First-principles data

DFT-PBEsol gives the (11-20) surface of FePd3 (R-3m) (8.2 Å film) a DOS within ~0.2 eV of EF of 1.105 states/eV per atom, a degree of spin polarisation around EF of -29.58 % and a maximum local spin moment of 3.167 μ_B.
DFT-PBEsol gives cubic AlPtMnTi(110) surface (F4̄3m, cubic) (film 4.2 angstroms in thickness) (remark: doubtful) a work function φ of 4.42 eV.
PBEsol+DMFT gives cubic MoCu₆O₈ (Pm3̄, cubic) a maximum PM-phase persistent d-shell moment of 1.854 μ_B and a largest unscreened (instantaneous) d-shell local moment of 2.205 μ_B.
PBEsol+SOC predicts that Heusler Co2MnGa (Fm-3m) has a DOS within ~0.4 eV of EF of 0.714 states/eV per atom, a maximum local spin moment of 2.659 μ_B and a maximum absolute local orbital moment of 0.017 μ_B. Measurements on Co2MnGa (Fm-3m) find an ordered moment of 3 μB (L21, for Mn).
DFT-PBEsol gives monoclinic AgW₆ (C2/m, monoclinic) a DOS within ~0.2 eV of EF of 0.547 states/eV per atom, a modulus of rigidity (Hill average) of 110.1 GPa, a VRH-averaged elastic modulus E of 293.2 GPa, a Poisson's ratio (Voigt–Reuss–Hill average) of 0.331, a polycrystalline P-wave velocity of 4.903 km/s and a transverse sound velocity vt of the polycrystalline aggregate of 2.463 km/s.
DFT-r2SCAN gives hexagonal Sc₂SbTe(112̄0) surface (P6₃/mmc, hexagonal) (film 4.1 angstroms in thickness) a nearest-neighbor distance averaged over all atoms of 2.844 Å, a distance between the top and bottom atomic planes of the slab of 2.816 Å and a shortest nearest-neighbor distance of 2.834 Å.
DFT-r2SCAN gives tetragonal Ag₂SrSbAs(100) surface (P4/nmm, tetragonal) (film 6.9 angstroms in thickness) a nearest-neighbor distance averaged over all atoms of 2.817 Å, a distance between the top and bottom atomic planes of the slab of 5.105 Å and a shortest nearest-neighbor distance of 2.575 Å.
MACE-MPA-0 (machine-learned potential) gives trigonal Al₂Ga₃Y(101̄0) surface (P3̄m1, trigonal) (film 15.7 angstroms in thickness) an E_surf of 0.86 J m⁻².
DFT-HSE06 predicts that a neutral Y vacancy (site 2 of 3) in Y3Sc2InN6 (P4mm) (48-atom cell) has a calculated largest eigenvalue gap in the neighborhood of the Fermi level of 1.023 eV, a calculated electronic gap between occupied and empty levels of 0.000 eV and a maximum local spin moment of 0.101 μ_B.
DFT-r2SCAN predicts that a neutral gallium-on-carbon antisite in rhombohedral GaHf₂C (R3m, rhombohedral) (cell size N_atoms = 28) has a DOS within ~0.4 eV of EF of 0.381 states/eV per atom.
DFT-PBEsol predicts that a neutral vacancy on the niobium sublattice in orthorhombic NbBi₃O₇ (C222₁, orthorhombic) (relative to the pure elements, supercell of 44 atoms) has an E_form of 12.66 eV.
r²SCAN+rVV10 gives a neutral iron-on-cobalt antisite in tetragonal Co₄FeCuSe₈ (I4̄m2, tetragonal) (cell size N_atoms = 28) (remark: not the ground state) a DOS within ~0.4 eV of EF of 0.375 states/eV per atom, a degree of spin polarisation around EF of -11.94 %, a total spin magnetic moment of the cell of 9.532 μ_B and a maximum local spin moment of 3.179 μ_B.
DFT-HSE06 predicts that cubic LiCsSeO₄(110) surface (F4̄3m, cubic) (film 8.6 angstroms in thickness) has an electron affinity (EA) of 2.15 eV.
DFT-r2SCAN predicts that Co substituting for Hg in Cu2HgSnS4 (I-42m) (1 in 4) has a total spin magnetic moment of the cell of 3 μ_B and a maximum local spin moment of 2.340 μ_B.
DFT-r2SCAN gives rhombohedral Zr₅C₄(101̄1) surface (R3̄m, rhombohedral) (film 11.5 angstroms in thickness) a nearest-neighbor distance averaged over all atoms of 2.215 Å, a distance between the top and bottom atomic planes of the slab of 10.45 Å and a shortest nearest-neighbor distance of 2.104 Å.
r²SCAN+SOC gives Sb substituting for Si (site 2 of 2) in W2TiSi2C5 (P3m1) (1 in 8) (remark: doubtful: it includes the strain energy of another functional's geometry) a substitution energy E_sub of 2.76 eV.
DFT-r2SCAN gives triclinic HgCd₃MgSeTe₄ (P1, triclinic) an E_form of -0.63 eV atom⁻¹.
DFT (LDA) gives B2 CoSc(110) surface (film 13.0 angstroms in thickness) (remark: doubtful: it includes the strain energy of another functional's geometry) an E_surf of 2.09 J m⁻².
revTPSS gives monoclinic NaO₄I(001) surface (C2/c, monoclinic) (film 8.8 angstroms in thickness) an electron affinity (EA) of 5.71 eV.
r²SCAN+rVV10 predicts that a neutral vacancy on the selenium sublattice in tetragonal SnCu₂AgSe₄ (I4̄2m, tetragonal) (cell size N_atoms = 32) has a DOS within ~0.4 eV of EF of 0.511 states/eV per atom.
PET-MAD-S 1.6 (machine-learned potential) gives monoclinic ZnAg₂CaF₈ (C2/m, monoclinic) (remark: without LO-TO splitting) a highest phonon wavenumber at q = 0 (without LO–TO splitting) of 478 cm-1.
DFT-r2SCAN predicts that rhombohedral Rh₂BaSb(101̄0) surface (R3̄m, rhombohedral) (film 7.8 angstroms in thickness) has a nearest-neighbor distance averaged over all atoms of 2.689 Å, a distance between the top and bottom atomic planes of the slab of 6.318 Å and a shortest nearest-neighbor distance of 2.504 Å.
DFT-r2SCAN gives a tantalum-on-platinum substitution in fluorite-type Sn₂Pt (1 out of 8) (remark: doubtful) a substitution energy E_sub of 2.82 eV.
DFT-PBEsol gives a neutral vacancy on the zinc sublattice (site 4 of 5) in orthorhombic Zn₈S₄Se₃Te (Pmm2, orthorhombic) (relative to the pure elements, supercell of 32 atoms) (remark: doubtful) an E_form of 3.36 eV.